Calculated properties

GeSi2 (space group Imm2), +1.6% equibiaxial strain in (001) by Tersoff (force field) -> energy relative to the unstrained cell 4.843 meV/atom, mean in-plane stress, positive in tension 2.284 GPa
Ge3C (space group P2/m), +2.4% biaxial strain in the (001) plane by SevenNet-l3i5 (machine-learned potential) -> energy relative to the unstrained cell 1.422 meV/atom, mean in-plane stress, positive in tension 0.608 GPa